DFT results

compound & case & method & remark & ΔE_B(N 1s) relative to N bound to one Si and 2 C in gaseous (CH3)3SiN(CH3)2 [eV] \\
\hline
HfO2(001) (monoclinic, fluorinated, bridging F: 7.6 nm⁻²) & N atom (bonded to 2 C and Si, and to Hf of the surface) of intact adsorbed SiMe3(NMe2), surface coverage 0.95 nm⁻² & HSE06 ΔSCF on r²SCAN+rVV10 geometries & not checked against measurements; one of several forms of this termination; the surface is metastable, as it has a lower form & 0.98 \\